Simulation summary

When a single O2 molecule in an interstitial position in low-density (4.75 g/cm³) amorphous InGaZnO4 (located by a void, where at net charge 0 it sits as triplet molecular O2, one end forming a 2.42 Å Zn–O bond and the other O free of metal bonds) is calculated with HISS (remark: a learned potential made the glass; not checked against measurements, and a related check on crystals missed; one site in one model), the effective correlation energy U is 0.29 eV.